DFT results

Calculations on a neutral indium-on-titanium antisite (InTi) in TiIn₃ (space group I4/mmm) (36-site supercell) with GGA-PBEsol yield a DOS within ~0.4 eV of EF of 0.502 states/eV per atom.

With GGA-PBEsol, we obtain for La₂CuPd₅Al (space group Cm) a DOS within ~0.4 eV of EF of 0.439 states/eV per atom.